Compound, Space group, Case, measured, Functional, Remark, Result
CsIF6(11-20), No. 148, t_film = 8.1 Å, -, r²SCAN+SOC, -, IP 7.71 eV
Ti2NbPt3(0 0 1), No. 74, t_film = 5.9 Å, -, r2SCAN, -, workfunction 4.36 eV
Pd2NiAu(10-10), No. 166, t_film = 4.0 Å, -, r2SCAN, -, workfunction 4.96 eV
InGa4As5(1 0 0), No. 119, t_film = 6.1 Å, "Ga0.8In0.2As (alloy, F-43m): band gap = 1.13 eV (film, 300 K, direct; epitaxial single crystal on (100) GaAs, n = 1e17-1e18 cm-3, electroreflectance)", r²SCAN+rVV10, -, theoretical band gap 0.34 eV
Mg2ZnO3, No. 65, -, -, HSE06, -, theoretical widest band gap in the vicinity of the Fermi level 4.032 eV; theoretical ε(lowest unoccupied) − ε(highest occupied) 4.032 eV
In5AlAs6, No. 5, "Ga incorporated on the Al sublattice (Ga_Al), substituted fraction x = 1/4", -, HSE06, -, theoretical widest band gap in the vicinity of the Fermi level 0.720 eV; theoretical ε(lowest unoccupied) − ε(highest occupied) 0.720 eV
Ca2CrNbO6, P21/c, "(010) surface, 8.2 Å film", -, r²SCAN+rVV10, not the ground state, maximum local spin moment 2.515 Bohr magnetons
Mn2CoSb, F-43m, "(110) surface, 6.3 Å film", -, vdW-DF-cx, doubtful: it includes the strain energy of another functional's geometry, surface energy per unit area 1.84 J m-2
Sc2Se3, No. 70, -, -, r2SCAN, -, volume 24.3 Å³/atom
Hf5Fe4Cu(1 0 1), No. 123, t_film = 9.1 Å, -, HSE06, doubtful: it includes the strain energy of another functional's geometry, surface energy per unit area 2.92 J m-2
Au3Ag12Cu, No. 123, "Hg incorporated on the Au sublattice (Hg_Au) (site 1 of 2), substituted fraction x = 1/6", -, HSE06, -, ΔE_sub 0.03 eV
Nb2Pt9Au, No. 123, "neutral vacant Pt site (Va_Pt) (site 4 of 4), supercell size: 24 atoms, reference: pure elements", -, r2SCAN, -, defect formation energy 1.44 eV
ZrTi4(1 0 0), No. 87, t_film = 13.1 Å, -, PET-MAD-S 1.6 (machine-learned potential), -, surface energy per unit area 1.88 J m-2
In3GaSe3S, No. 160, "neutral vacant Se site (Va_Se) (site 1 of 3), periodic cell with 32 atoms", -, r²SCAN+D3(BJ), -, average outward displacement of the defect's nearest neighbors -0.253 angstrom; maximum change in position of a host atom 0.260 angstrom
Ca6O5F(0 1 0), No. 12, t_film = 10.1 Å, -, PBEsol, -, surface energy per unit area 1.30 J m-2
Sc2AuAl3, P63/mmc, "(10-10) surface, 13.9 Å film", -, PBEsol, -, density of electronic states g(E) within roughly 0.2 eV on either side of the Fermi level 0.846 states/eV per atom